Simulation summary

compound  symmetry  system  theory  remark  result
Ir  Fm-3m  free-standing 0.77 nm thick (100) film, 4 atomic layers, with 6.7 F atoms/nm² adsorbed in an ordered layer on the top face, 300 K, current along [001]  DFT (r2SCAN)  not checked against measurements  ballistic Landauer conductance per unit width at μ − EF = -0.2 eV 15.4 G₀/nm; ballistic Landauer conductance per unit width at μ − EF = -0.1 eV 15.5 G₀/nm; ballistic Landauer conductance per unit width at μ − EF = +0.1 eV 15.0 G₀/nm; ballistic Landauer conductance per unit width at μ − EF = +0.2 eV 13.4 G₀/nm
cubic Al  Fm-3m  freestanding 1.79 nm (100) film, 9 atomic layers, 300 K, current along [001]  PBEsol on rescaled r2SCAN geometries  not checked against measurements  Sharvin conductance per unit width 33.5 G₀/nm; ballistic conductance per unit cross-sectional area 1.43 ×10¹⁵ S/m²; ratio of ballistic conductance per cross-sectional area to that of the bulk 0.927; relative conductivity σ/σ_bulk (constant-τ approximation, same τ for both) 0.892
cubic RuAl  Pm-3m  freestanding 1.48 nm (110) film, 7 atomic layers, 300 K, current along [1-10]  RPBE on rescaled r2SCAN geometries  not checked against measurements; functionals differ widely on its moments  ballistic Landauer conductance per unit width at μ − EF = -0.2 eV 19.0 G₀/nm; ballistic Landauer conductance per unit width at μ − EF = -0.1 eV 17.8 G₀/nm; ballistic Landauer conductance per unit width at μ − EF = +0.1 eV 15.6 G₀/nm; ballistic Landauer conductance per unit width at μ − EF = +0.2 eV 13.6 G₀/nm
Rh  Fm-3m  free-standing 2.29 nm thick (110) film, 17 atomic layers, 300 K, current along [001]  RPBE on rescaled r2SCAN geometries  not checked against measurements; functionals differ widely on its moments  Sharvin conductance per unit width 44.9 G₀/nm; ballistic conductance per unit cross-sectional area 1.50 ×10¹⁵ S/m²; ratio of ballistic conductance per cross-sectional area to that of the bulk 0.645; relative conductivity σ/σ_bulk (constant-τ approximation, same τ for both) 0.402
Al3Sc  Pm-3m  free-standing 1.89 nm thick (111) film, 8 atomic layers, with 3.5 N atoms/nm² adsorbed in an ordered layer on the top face, 300 K, current along [1-21]  PBEsol on rescaled r2SCAN geometries  not checked against measurements  Sharvin conductance per unit width 8.27 G₀/nm; ballistic conductance per unit cross-sectional area 0.341 ×10¹⁵ S/m²; ratio of ballistic conductance per cross-sectional area to that of the bulk 0.601; relative conductivity σ/σ_bulk (constant-τ approximation, same τ for both) 0.313; ballistic conductance ratio G/G_clean (same crystallographic direction) 0.918
NiSi  Pnma  free-standing 1.67 nm thick (001) film, 24 atomic layers, both faces Si-terminated and cut 0.59 Å above the next Ni layer, 300 K, current along [100]  RPBE on rescaled r2SCAN geometries  not checked against measurements; a slightly lower magnetic state may exist  ballistic Landauer conductance per unit width at μ − EF = -0.2 eV 9.90 G₀/nm; ballistic Landauer conductance per unit width at μ − EF = -0.1 eV 10.3 G₀/nm; ballistic Landauer conductance per unit width at μ − EF = +0.1 eV 10.0 G₀/nm; ballistic Landauer conductance per unit width at μ − EF = +0.2 eV 11.7 G₀/nm
cubic Mo  Im-3m  freestanding 0.67 nm (110) film, 3 atomic layers, 300 K, current along [001]  RPBE on rescaled r2SCAN geometries  not checked against measurements  Sharvin conductance per unit width 13.0 G₀/nm; ballistic conductance per unit cross-sectional area 1.50 ×10¹⁵ S/m²; ratio of ballistic conductance per cross-sectional area to that of the bulk 1.20; relative conductivity σ/σ_bulk (constant-τ approximation, same τ for both) 0.990
cubic Cu  Fm-3m  freestanding 1.07 nm (100) film, 6 atomic layers, with 7.8 O atoms/nm² adsorbed in an ordered layer on the top face, 300 K, current along [001]  RPBE on rescaled r2SCAN geometries  not checked against measurements  ballistic Landauer conductance per unit width at μ − EF = -0.2 eV 9.76 G₀/nm; ballistic Landauer conductance per unit width at μ − EF = -0.1 eV 10.2 G₀/nm; ballistic Landauer conductance per unit width at μ − EF = +0.1 eV 10.5 G₀/nm; ballistic Landauer conductance per unit width at μ − EF = +0.2 eV 9.89 G₀/nm
tetragonal MoSi2  I4/mmm  freestanding 0.59 nm (101) film, 6 atomic layers, both faces Si-terminated and cut 0.99 Å above the next Mo layer, with 7.4 O atoms/nm² adsorbed in an ordered layer on the top face, 300 K, current along [010]  RPBE on rescaled r2SCAN geometries  not checked against measurements  ballistic Landauer conductance per unit width at μ − EF = -0.2 eV 4.47 G₀/nm; ballistic Landauer conductance per unit width at μ − EF = -0.1 eV 6.13 G₀/nm; ballistic Landauer conductance per unit width at μ − EF = +0.1 eV 4.10 G₀/nm; ballistic Landauer conductance per unit width at μ − EF = +0.2 eV 3.17 G₀/nm
cubic CoSi2  Fm-3m  freestanding 3.07 nm (111) film, 30 atomic layers, both faces Si-terminated and cut 0.77 Å above the next Co layer, with 8.2 O atoms/nm² adsorbed in an ordered layer on the top face, 300 K, current along [10-1]  RPBE on rescaled r2SCAN geometries  not checked against measurements  Sharvin conductance per unit width 29.0 G₀/nm; ballistic conductance per unit cross-sectional area 0.724 ×10¹⁵ S/m²; ratio of ballistic conductance per cross-sectional area to that of the bulk 0.924; relative conductivity σ/σ_bulk (constant-τ approximation, same τ for both) 0.726; ballistic conductance ratio G/G_clean (same crystallographic direction) 0.987
hexagonal MoP  P-6m2  freestanding 0.56 nm (10-10) film, 4 atomic layers, unlike faces with the top one P-terminated, 300 K, current along [1-210]  PBEsol on rescaled r2SCAN geometries  not checked against measurements  ballistic Landauer conductance per unit width at μ − EF = -0.2 eV 4.52 G₀/nm; ballistic Landauer conductance per unit width at μ − EF = -0.1 eV 4.10 G₀/nm; ballistic Landauer conductance per unit width at μ − EF = +0.1 eV 4.05 G₀/nm; ballistic Landauer conductance per unit width at μ − EF = +0.2 eV 4.48 G₀/nm
NiAl  Pm-3m  free-standing 1.21 nm thick (110) film, 6 atomic layers, with 8.6 F atoms/nm² adsorbed in an ordered layer on the top face, 300 K, current along [1-10]  RPBE on rescaled r2SCAN geometries  not checked against measurements  ballistic Landauer conductance per unit width at μ − EF = -0.2 eV 12.7 G₀/nm; ballistic Landauer conductance per unit width at μ − EF = -0.1 eV 13.8 G₀/nm; ballistic Landauer conductance per unit width at μ − EF = +0.1 eV 12.7 G₀/nm; ballistic Landauer conductance per unit width at μ − EF = +0.2 eV 11.6 G₀/nm